DFT results

DFT (r2SCAN) gives a (100)-oriented cubic NbBaO₃ surface a ΔE_F* (r2SCAN) of -2.727 eV.

DFT (r2SCAN) gives interstitial C in SnNbTi₂ (space group Cmcm, no. 63) a binding energy (BE) of one additional C atom of 1.44 eV, a volume occupied by a single inserted C atom of 7.1 Å³ and a change in the cell's net magnetic moment due to a single carbon interstitial of 0.00 Bohr magnetons.

r2SCAN+rVV10 predicts that Ge₃Te₄ (space group P2₁2₁2₁, no. 19) has a total magnetic moment per atom of 0.0 μB per atom.

the study of a defect (r2SCAN, against HSE06's band edges) predicts that Ag on In's site in Cu2ZnIn2S5 (space group Cm) has a defect formation energy for a midgap Fermi level, minimized over the allowed atomic chemical potentials of 0.50 eV.

r2SCAN+rVV10 predicts that ordered Sc₀.₅Al₀.₅N (space group Pmc2₁, no. 26) has a shear elastic modulus of 53 GPa and a modulus of elasticity in tension of 142 GPa.

DFT (r2SCAN) predicts that ErAu2 (space group I4/mmm) has a shear elastic modulus of 45 GPa and a modulus of elasticity in tension of 119 GPa.

r2SCAN+rVV10 gives Ti₃Ba₄O₁₀ (space group Cmce, no. 64) a formation energy per atom of -3.4 eV per atom.

GLLB-SC predicts that Sn₂SrO₃ (space group Pcca, no. 54) has a theoretical Eg,dir − Eg (GLLB-SC) of 0.23 eV.

DFT (r2SCAN) predicts that Ga₃CuSc₄ (space group Amm2, no. 38) has a maximum on-site magnetic moment of 0.17 Bohr magnetons, a magnetization of 0.10 T, a Fermi-level spin polarization magnitude of 12 % and a magnetic energy difference ΔE = E_other − EFM (lowest-energy other order) of 8 meV per magnetic atom.

r2SCAN0 predicts that Sr7CuZr8(BO3)16 (space group P1) (remark: the magnetic order is undecided) has a maximum on-site magnetic moment of 0.84 Bohr magnetons and a magnetization of 0.01 T.

DFT (r2SCAN) gives B2 InPd a mass density of 10.53 g cm⁻³, a formation energy ΔEcp relative to the most competing phases of 6 meV/atom, an atomization energy per atom of 3.82 eV per atom and a D(EF) of 0.31 per eV per atom.

RPBE predicts that a (10-11)-oriented Pd₃S₂ surface (space group R32, no. 155) has an electron work function of 4.7 eV.

DFT (r2SCAN) predicts that CrGaO₃ (space group C2/c, no. 15) has a bulk modulus B0 of 193 GPa.

B3LYP gives Zr₈BiPb₇O₂₄ (space group P1, no. 1) a formation energy per atom of -2.7 eV per atom.

DFT (r2SCAN) gives a neutral Ca vacancy defect in PtCa₃Sr (space group Cmmm, no. 65) a change in total supercell magnetisation on introducing a vacancy of 0.02 Bohr magnetons.

r2SCAN+U gives V₃Ti₃Cr₂Li₄O₁₆ (space group P1, no. 1) a volume of 10 Å3/atom.

DFT (r2SCAN) gives Ga₂Cu₂Th (space group P4/nmm, no. 129) a volume of 18 Å3/atom.

r2SCAN+rVV10 gives Ni2GeSi (space group P21/m) a total magnetic moment per atom of 0.0 μB per atom.

r2SCAN+rVV10 predicts that a neutral In vacancy defect in InAuSe₂ (space group I-42m, no. 121) (In-rich) has a defect formation energy of 4.0 eV.

DFT (r2SCAN) predicts that a (100)-oriented Ta₃Ge₂ surface (space group P4/mbm, no. 127) has an electron work function of 4.0 eV.

DFT (r2SCAN) predicts that Sr3Ga2O6 (space group R3) has a volume of 16 Å3/atom.

hybrid DFT (HSE06) predicts that PbSb2O6-type calcium metaantimonate has an n-type Fermi surface complexity factor Nv*K* from HSE06 of 1, a smallest principal electron effective mass (HSE06) of 0.37 m_0, a maximum eigenvalue of the electron effective mass tensor at the HSE06 level of 0.54 m_0, an assured Fermi surface complexity factor for electrons from HSE06 of 1, an assured DOS mass md* for electrons from HSE06 of 0.41 m_0 and a minimum vertical separation between the two lowest conduction bands near the CBM (HSE06, up to 5 eV) of 3.11 eV.

DFT (r2SCAN) predicts that Au₂SrF₈ (space group I422, no. 97) has a formation energy per atom of -2.1 eV per atom.

DFT (r2SCAN) predicts that interstitial B in Pt₈Hf (space group I4/mmm, no. 139) has a binding energy (BE) of one additional B atom of 0.34 eV, a volume occupied by a single inserted B atom of 9.4 Å³ and a change in the cell's net magnetic moment due to a single boron interstitial of 0.00 Bohr magnetons.